Calculated properties

HSE06 on r²SCAN+rVV10 geometries predicts that an isolated slab with 8 metal-atom layers built from bulk ferroelectric Pca21 HfO₂ in the (101) orientation (polar axis c, with 1 × (O replaced by NH) on each face per 36 Å² cell) (remark: not checked against measurements; the bare film is only metastable; it may have no barrier to the lower form; sensitive to the arrangement of H; only metastable) has a ΔIP vs. bare film (bulk VBM reference, mean of both surfaces) of -0.54 eV.
one-shot HSE06 on r²SCAN+rVV10 orbitals and geometries gives an isolated slab with 5 metal-atom layers built from bulk ferroelectric Pca21 Hf₀.₅Zr₀.₅O₂ in the (111) orientation (polar axis c, Hf and Zr in alternate planes, with 1 × (O replaced by N on the positive face and H⁺ added on the negative face) per 45 Å² cell) (remark: not checked against measurements; sensitive to the arrangement of H) a ΔIP vs. bare film (bulk VBM reference, mean of both surfaces) of -0.66 eV.
one-shot HSE06 on r²SCAN+rVV10 orbitals and geometries predicts that an isolated slab with 6 metal-atom layers built from bulk ferroelectric Pca21 ZrO₂ in the (101) orientation (polar axis c, with 3 H2O taken up on each face and 1 × (H⁺ taken off on the positive face and H⁺ added on the negative face) per 37 Å² cell) (remark: not checked against measurements; the bare film is only metastable; sensitive to the arrangement of H) has a ΔIP vs. bare film (bulk VBM reference, mean of both surfaces) of -0.95 eV.
r²SCAN+rVV10 predicts that a freestanding Al₂O₃ thin film with (001) surfaces and 6 cation layers derived from the bulk θ structure (C2/m) (indexed on a 11.8 × 2.9 × 5.6 Å cell, 2×1 cell, with 3 H2O taken up on each face per 34 Å² cell) (remark: not checked against measurements; some molecules are loosely bound and turn easily; sensitive to the arrangement of H) has a ΔIP vs. bare film (bulk VBM reference, mean of both surfaces) of -2.98 eV.